PdRuMg4La2 (Amm2) by r²SCAN -> bulk modulus B_0 52 GPa
In4CuAg3Te8 (P-4) by r²SCAN+rVV10 -> bulk modulus B_0 46 GPa